Computed values

* Cd3SSeTe in Imm2: r²SCAN calculated energy band gap 0.95 eV
* Al2AsN in Cm, -0.5% biaxial strain in the (010) plane: revTPSS calculated energy band gap 0.00 eV
* Ni2HfSnO6 in R3: GGA-PBE E$_{form}$ -1.72 eV atom⁻¹
* hexagonal-diamond germanium in P6$_{3}$/mmc: HSE calculated direct band gap 0.287 eV
* antimony trisulfide in C2/m, +3% biaxial strain in the (001) plane: PBE+D3(BJ) cell length a 14.46 Å, lattice parameter b 3.913 Å, lattice parameter c 8.697 Å, ρ 4.612 g/cm3, nearest-neighbor distance averaged over all atoms 2.519 Å, min. Sb–1NN distance 2.488 Å; vs measured: unstrained Sb2S3 (orthorhombic, Pnma): density 4.6 g/cm³
* ordered Sc$_{0.5}$Ga$_{0.5}$N in I4$_{1}$/amd: GGA-PBEsol (remark: doubtful) electron effective mass m* 0.47 m_0
* Al3 Ni2 Pt1 in Fmm2: GGA-PBEsol volume per atom 13.3 Å³ per atom
* Cd1 O2 Sn1 in P4/nmm: rev-vdW-DF2 volume per atom 20.1 Å³ per atom